Simulation summary

With DFT-HSE06, we obtain for I6LiNaZn2 (No. 8) a computed band gap of 3.58 eV.